HSE predicts that CuGaSi2O6 (space group R32) has a formation energy of -1.92 eV per atom.

HSEsol gives cubic perovskite BaMoO3 a calculated band gap of 0.00 eV.

r²SCAN gives CrP2 (space group P63/mmc) a mean electron effective mass of 0.61 electron masses.

r²SCAN gives RuRhP (space group F-43m) a formation energy of -0.61 eV per atom.

HSE gives In4GaAsSb4 (space group R3m) a volume of 32.5 Å³ per atom.

GGA-PBEsol gives BaZrAsPO8 (space group Cm) (-2.4% biaxial strain in the (001) plane) a volume of 14.9 Å³ per atom.

HSE predicts that Ag2HgSnSTe3 (space group Cm) has a calculated band gap of 0.48 eV.

GGA-PBEsol gives Ga5N4Sb (space group Imm2) (remark: without LO-TO splitting) a highest zone-center phonon frequency of 648 cm⁻¹.

r²SCAN gives ScAu2Zn (space group Fm-3m) a formation energy of -0.65 eV per atom.

vdW-DF3-opt2 predicts that NbNi (space group P4/mmm) has a density of states within about 0.2 eV of the Fermi level of 0.934 states/eV per atom and a mean Fermi velocity of 4.334 10⁵ m/s.

HLE17 predicts that Cs2VOF5 (space group I4mm) (remark: doubtful) has a hole mass (harmonic mean over directions) of 8.174 m_e.

OFR2 gives Ti2MoNi (space group P4/mmm) a density of states within about 0.2 eV of the Fermi level of 0.905 states/eV per atom and a mean Fermi velocity of 3.048 10⁵ m/s.

r²SCAN+SOC predicts that CaScAu2Ga2 (space group P-3m1) (at 4 GPa) has a calculated band gap of 0.00 eV.

HSE gives ScCu4In (space group F-43m) (+1.6% uniaxial strain along [001]) a calculated band gap of 0.00 eV.

Vashishta (force field) gives wurtzite InP (+1.5% uniaxial strain along [1-100], other dimensions held) a lowest optical phonon at the zone centre (negative if imaginary) of 78.75 cm⁻¹.

optB88-vdW predicts that B19 WIr (space group Pmma) (+1.5% biaxial strain in the (100) plane) (remark: without LO-TO splitting) has a highest zone-center phonon frequency of 177 cm⁻¹.

PET-OMAD-S+D3(BJ) (machine-learned potential) gives α-CF4 (space group C2/c) (at 1 GPa) (remark: without LO-TO splitting) a highest zone-center phonon frequency of 1257 cm⁻¹.

DFT-LDA predicts that MgTiNi2 (space group Fm-3m) (on the lattice of MgZrNi2) has a density of states within about 0.2 eV of the Fermi level of 0.866 states/eV per atom, a mean Fermi velocity of 3.728 10⁵ m/s and a largest spin moment on one atom of 0.000 μB.

SevenNet-0 (machine-learned potential) gives In2Al3As3Bi2 (space group Imm2) a volume of 29.3 Å³ per atom.

HSE12+SOC predicts that ordered InAs0.25Sb0.75 (space group P3m1) has a volume of 33.1 Å³ per atom.

GGA-PBEsol predicts that Cs3KH4O4 (space group P1) has a mean electron effective mass of 0.37 electron masses.

GGA-PBEsol predicts that ordered AlP0.2As0.8 (space group I-4m2) has a static dielectric constant of 11.3.

GGA-PBEsol gives LaRu2Si2N (space group I4/mmm) (+3% uniaxial strain along [110], other dimensions held) a calculated band gap of 0.00 eV.

MACE-MPA-0 (machine-learned potential) predicts that Ba2TiTaO6 (space group Fm-3m) has a bulk modulus of 154 GPa.

GGA-PBEsol gives TiTaAuC (space group R3m) (remark: without LO-TO splitting) a highest zone-center phonon frequency of 682 cm⁻¹.

RPA@r²SCAN predicts that LaIn2NC2 (space group P-3m1) (remark: doubtful: it includes the strain energy of another functional's geometry) has a formation energy of 0.66 eV per atom.

r²SCAN gives CaAl2Si2-type BaMg2As2 (space group P-3m1) a volume of 27.0 Å³ per atom.

GGA-PBEsol predicts that BaSrPdMg (space group R3m) has a lowest optical phonon at the zone centre (negative if imaginary) of 57.41 cm⁻¹, a resistivity from phonons at 300 K (in the basal plane) of 42.65 μΩ cm, a resistivity from phonons at 300 K (along c) of 45.46 μΩ cm, an electron-phonon coupling constant λ of 0.249 and an electrons' mean free path at 300 K of 8.711 nm.

PET-MAD-S 1.6 (machine-learned potential) predicts that Cu2Ga2TeS3 (space group C2) has a shear modulus (Hill average) of 30.90 GPa, a Young's modulus (Hill average) of 80.81 GPa, a highest zone-centre vibration of the computed cell of 326.7 cm⁻¹, an energy of mixing from CuGaS2 and CuGaTe2 in the I-42d structure of 38.82 meV/atom, a Poisson's ratio (Hill average) of 0.307 and a longitudinal speed of sound in a polycrystal of 4.742 km/s.

r²SCAN predicts that MgVO3 (space group Cmcm) (remark: without LO-TO splitting) has a highest zone-center phonon frequency of 994 cm⁻¹.

GGA-PBEsol gives PdCuZn (space group I4mm) (remark: without LO-TO splitting) a highest zone-center phonon frequency of 211 cm⁻¹.

r²SCAN predicts that MoCo6Ga (space group P4/mmm) has a volume of 11.0 Å³ per atom.